DFT results

harmonic transition-state theory on rev-vdW-DF2 gives the reaction SiClI2* → SiClI* + I* on Co/Si-terminated CoSi(100) (remark: this method missed its lab check on barriers) a base-10 logarithm of the forward reaction rate constant in s⁻¹ at 200 °C of 10.4, a base-10 logarithm of the forward reaction rate constant in s⁻¹ at 300 °C of 10.8, a base-10 logarithm of the forward reaction rate constant in s⁻¹ at 400 °C of 11.0 and a base-10 logarithm of the per-site reverse rate constant in s⁻¹ at 300 °C and unit coverages of 10.0.
r²SCAN+rVV10 predicts that wurtzite Zn0.67Mg0.33O with Al on 12.5% of the cation sites and compensating vacancies on 6.25% of the cation sites (stress-free, one quasi-random Zn23Mg16Al6O48 cell) (remark: this method missed its lab check) has an ordinary component of the high-frequency dielectric tensor, E ⊥ c of 3.36 and an ε_∞,∥ of 3.43.
RPBE ΔSCF on r²SCAN+rVV10 geometries gives a C atom (in C3H10NSi; bonded to 3 H and Si; one of 2 alike) of reacted SiMe3(NHSiMe3) (split into C3H10NSi (on Ta) and C3H9Si (on Ta)) on bare, distorted (100) surface of cubic TaN (adsorbed at a surface density of 0.65 × 10¹⁴ per cm²) (remark: not checked against measurements; the thin slab distorts; the surface is metastable, as it has a lower form; the slab is probably too thin, so it may be 0.4 eV off; other products may be lower; the hole is probably overscreened in this small cell; a charge-transfer final state, so the main line may lie higher) a core-level C 1s binding-energy shift (relative to C bonded to 3 H and Si in gaseous SiMe3(NHSiMe3), after adding the adsorbate-free surface's work function) of -1.20 eV.
PBE0-D3(BJ)//ωB97X-D3(BJ) predicts that the fragmentation of MnF into manganese and fluorine atoms in the vapor phase (remark: not checked against measurements) has a ΔE_diss(0 K) of 4.74 eV.
B2GP-PLYP-D3(BJ)//ωB97X-D3(BJ) gives the gas-phase dissociative electron attachment e⁻ + (SiMeCl2)2 → SiMeCl2⁻ + SiMeCl2 (parent molecule: 1,1,2,2-tetrachloro-1,2-dimethyldisilane) (remark: not checked against measurements) a thermochemical threshold E_th(0 K) of 1.25 eV.
B2GP-PLYP-D3(BJ)//ωB97X-D3(BJ) predicts that the gas-phase ion-pair formation e⁻ + TiCpBr2 → TiBr2⁺ + Cp⁻ + e⁻ (remark: not checked against measurements) has a thermochemical threshold E_th(0 K) of 10.28 eV.
r²SCAN+rVV10 predicts that the etch step COF2(g) → COF (on 1 O) + F (on 1 Ti) (COF2 breaking its C-F bond) on bare rutile TiO2(110) (1.15 nm² cell) (remark: not checked against measurements; sensitive to the slab's thickness) has a binding energy of the reactant on the surface before reaction (negative if bound) of -0.75 eV and an energy of reaction, separated reactants to product of -1.85 eV.
DD-PBE0 on r²SCAN geometries gives an extra Ru atom in hydrogenated amorphous silicon carbonitride (SiCN:H) with 21% H (Fermi level at mid-gap) (remark: not checked against measurements; the glass is a bond-switching model; the guest binds to a flaw of the glass in some cells) an equilibrium charge state of 0.00 e.
RPBE//rev-vdW-DF2 predicts that the dissociation of adsorbed CNH into adsorbed CN and H on Rh(111) has an E_TS − E_IS, with the adsorbed reactant as initial state of 1.21 eV.
r²SCAN+rVV10 gives the reaction Mo(PhEt)2 → C16H19Mo* + H* (by C-H scission; Mo(PhEt)2 = bis(ethylbenzene)molybdenum) at a full inhibitor layer of aniline (bound by aniline → C6H6N* + ½ H2; 2.0 per nm²) on clean W(110) surface (slab cell with a surface area of 1.48 nm²) a Bader charge on the reacting W atom in the transition state of 0.25 e, a Bader charge on the reacting C atom in the transition state of -0.29 e and a Bader charge on the reacting H atom in the transition state of -0.12 e.
r2SCAN predicts that a peroxide defect formed by hole self-trapping (charge state +2) in amorphous In-Ga-Zn-O (In:Ga:Zn = 1:2:1) (avg. of sites at the VB top) (remark: a learned potential made the glass; not checked against measurements, and a related check on crystals missed) has a (0/2+) defect level below the bottom of the conduction band of 1.60 eV and a (0/2+) defect level above the top of the valence band of -0.03 eV.
PBEsol predicts that (Mg, O)-codoped rock-salt AlN with 8.33% of the cations replaced by Mg and 8.33% of the anions by O (zero external stress, random alloy modelled by one Al44Mg4N44O4 SQS) (remark: not checked against measurements) has an a-axis length of 4.063 angstrom.
PBE0-D3(BJ) on r²SCAN+rVV10 geometries predicts that the reaction Si-OH + H2 → Si-H + H2O of one molecule with one Si-OH bond in OH-containing amorphous SiO2 (OH/Si molar ratio 1/6, cell composition Si36O75H6) (minimum from a search over such bonds) (remark: the same calculation in r2SCAN+rVV10 missed its lab check on reaction energies; the glass is a bond-switching model) has an E_products − E_reactants (free molecule and empty glass as reactants, byproduct removed to the gas phase) of 0.84 eV.
PBEsol + dilute-defect thermodynamics with r²SCAN vibrations predicts that Al on Zr's site in ZrAl (space group Cmcm) (remark: not checked against measurements) has a lg c_d at thermal equilibrium, 400 °C, stoichiometric material, c_d per lattice site of -8.4, a log₁₀ of the thermal-equilibrium defect concentration per lattice site at 400 °C for an 0.2 at.% Al excess of -2.7 and a log₁₀ of the thermal-equilibrium defect concentration per lattice site at 400 °C for an 0.2 at.% Zr excess of -14.2.
r2SCAN predicts that C_O-Zn_Ga in beta-Ga2O3 (charge +3, at a 4-fold site of Ga and a 3-fold site of O, C1 symmetry, local vibrational mode: the highest of 3, mainly a stretch of O-C) has a KE(defect C)/KE(mode) of 0.73, a fraction of the mode's kinetic energy on one O atom 1.27 Å from the defect C atom of 0.20 and a fraction of the mode's kinetic energy on one O atom 1.29 Å from the defect C atom of 0.04.
rev-vdW-DF2 gives the reaction Rh(CH3)Cl2* + H* → RhCl2* + CH4* on Al/Rh-terminated RhAl(110) a Rh–C distance in the transition state, breaking bond of 2.17 angstrom, a C···H distance in the TS geometry (bond making) of 1.65 angstrom, an absolute value of the transition-state imaginary frequency, frozen slab of 844 cm^-1, a q_Bader(ads) at the TS of -1.33 e and a ΔZPE‡ (forward) of -0.02 eV.
HSE06 predicts that the point defect Ir_Si in α-quartz SiO2 (space group P3221, no. 154) (charge -3, spin 1, about C1 symmetry, nucleus: O with 1 Si at 1.56 Å and 1 Ir at 2.18 Å, 2.18 Å from the atom with the most spin) (remark: the ground state is unsure) has a ¹⁷O principal hyperfine coupling constant (smallest in magnitude) of -46.2 MHz, a ¹⁷O principal hyperfine coupling constant (middle by magnitude) of -51.4 MHz, an oxygen-17 hyperfine interaction tensor eigenvalue farthest from zero of -76.7 MHz and a core correction A_1c to the ¹⁷O Fermi-contact hyperfine coupling of 8.78 MHz.
r²SCAN on r²SCAN+rVV10 geometries predicts that an O atom (in a molecule with no bond to the surface; bonded to H and C; accepting an H bond from O, donating an H bond to O) of intact adsorbed iPrOH on OH/H-terminated Si(100)-(2×1) (one of each per dimer, all OH on the same side of the dimer row) (adsorbed at a surface density of 0.85 × 10¹⁴ per cm²) has an initial-state Bader charge of O (no core hole) of -1.23 e, a final-state Bader charge of O, including the core-hole charge of -0.73 e and a change in adsorbate Bader electron population from the ground state to the core-hole state (overestimates electron transfer) of 0.12.
RPBE//rev-vdW-DF2 predicts that the reaction Si(CH3)(OC(CH3)(CHC(CH3)(O)))* → SiOC(CH3)(CHC(CH3)(O))* + CH3* on Mo(110) has an E_TS − E_IS, with the adsorbed reactant as initial state of 1.51 eV.
PBE0-D3(BJ)//ωB97X-D3(BJ) gives gaseous Mo(N(CH3)2)Cl3 (remark: the singlet is spin-contaminated, so the true gap may be twice this) a relative energy of the singlet (triplet taken as zero) of 28.6 kJ mol⁻¹.
RPBE//rev-vdW-DF2 predicts that the surface step SiF(ads) → F(ads) + Si(ads) on Mo3Si(110) with Si termination has an E_TS − E_IS, with the adsorbed reactant as initial state of 0.61 eV.
TASK on r²SCAN geometries predicts that C2/m β-Ga2O3 with 1.67% Ta substitution on the Ga sublattice (6.3×10²⁰ dopants/cm³) (dopants: neutral and periodic, site neighbors: 6 O, lattice: undoped r2SCAN, SOC: off) (remark: not checked against measurements) has a computed average energy above E_v of the dopant-induced gap band in the majority-spin channel of 3.60 eV, a computed lowest energy of the dopant-induced majority-spin band in the gap, referenced to the top of the valence band of 3.59 eV, a computed majority-spin in-gap impurity band maximum above the valence band edge of 3.61 eV, an occupancy of the majority-spin in-gap impurity band of 100 %, a Ta character of the majority-spin in-gap impurity band of 78 % and a contribution of the atoms neighboring Ta to the majority-spin in-gap impurity band of 10 %.
r²SCAN+rVV10 gives GeCl4 adsorbed on the (0001) face of β-Si3N4 carrying 6.0 × 10¹⁴ cm⁻² NH2 and 6.0 × 10¹⁴ cm⁻² NH (molecular adsorption, coverage 0.67 nm⁻²) (remark: not checked against measurements; a bond of the surface opens) an E_ad (negative values indicate attraction to the surface) of -0.60 eV.
HSE06 predicts that the point defect B_i in zincblende Si0.5Ge0.5 (space group F-43m, no. 216) (an ordered alloy, charge 0, spin 1/2, about Cs symmetry, nucleus: Si with 1 B at 1.95 Å and 3 Ge at 2.38 to 2.45 Å, 3.31 Å from the atom with the most spin) (remark: this charge is never the stable one) has a spin density integrated over the atom's Voronoi cell of 0.021 electrons, a N_s↑ − N_s↓ in the atom's PAW sphere of 0.008 electrons, a p contribution to the site's PAW-sphere spin magnetisation of 0.006 electrons and a d contribution to the site's PAW-sphere spin magnetisation of 0.001 electrons.
HISS predicts that a stack of amorphous SiO2 on amorphous InGaZnO4 (model 2) (at interface 1) (remark: one small model of the interface; the same calculation in HSE06 missed its lab check) has a VBM of a-InGaZnO4 referenced to the VBM of a-SiO2 of 1.63 eV and a conduction band minimum of amorphous SiO2 relative to the conduction band minimum of amorphous InGaZnO4 of 3.36 eV.
RPBE//rev-vdW-DF2 gives the reaction CH3CH2NHCH3* → CH3NHCH2CH2* + H* on Ni/Si-terminated NiSi(111) (remark: not checked against measurements) an energy change of the surface reaction, each species adsorbed on its own of -0.27 eV.
rev-vdW-DF2 gives IrI adsorbed on Si-terminated IrSi(011) (axes b < a < c) a net Bader charge of the adsorbate of -0.98 e, a ΔΦ upon adsorption (1 adsorbate per 1.57 nm²) of 0.09 eV and a maximum harmonic vibrational wavenumber of the adsorbate of 195 cm^-1.
r2SCAN gives an In atom (bonded to 5 O at 2.08 to 2.27 Å) in amorphous oxide with a metal composition of In:Ga:Zn = 1:1:2 (melt-quench model no. 4, without defects) (remark: such values missed their lab check, which had only other elements; a learned potential made the glass) a ¹¹⁵In nuclear quadrupole coupling constant (C_Q) of -117 MHz and a η (EFG) of 0.15.
scalar-relativistic MP2 gives a two-atom system of uncharged Cl and Y in free space (lowest unrestricted SCF solution located) (remark: unlike r2SCAN's) a N_α − N_β at R = 1 Å of 2, a N_α − N_β at R = 1.2 Å of 2 and a N_α − N_β at R = 1.3 Å of 0.00.
r²SCAN+rVV10 gives SiMe2(NMe2)2 adsorbed on fluorinated wurtzite ZnO(10-10), with 11.9 F per nm² (molecular adsorption, coverage 0.75 nm⁻²) (remark: not checked against measurements; the surface is metastable, as it has a lower form; a bond of the surface opens) an E_ad (negative values indicate attraction to the surface) of -1.74 eV.
r²SCAN on HSE06 geometries gives the point defect v_O in rutile GeO2 (charge +1, spin 1/2, about C2v symmetry, nucleus: O with 3 Ge at 1.85 to 1.95 Å, 3.35 Å from the atom with the most spin, mean of 4 alike) (remark: this charge is never the stable one) a quadrupolar coupling constant χ of oxygen-17 of 7.31 MHz and a spin density integrated over the atom's Voronoi cell of 0.019 electrons.
r2SCAN predicts that a Zn atom (bonded to 4 O; 2.78 Å from the defect) at interstitial H (charge +1; as a hydroxyl; nearest metals Zn at 2.6 Å, Zn at 2.7 Å, Zn at 2.8 Å, Zn at 3.0 Å and Zn at 3.0 Å) in amorphous Ga-Zn oxide (Ga:Zn = 1:5) (remark: not checked against measurements; a learned potential made the glass; includes a lasting rearrangement of the glass; without the cell's charged background, about 0.2 eV higher per unit of positive charge; with the core hole its sign may differ) has an initial-state contribution to the Zn 1s binding energy shift from the average over Zn atoms in the defect-free film of 0.19 eV and a change in the atom's initial-state Zn 1s binding energy on introducing the defect of 0.27 eV.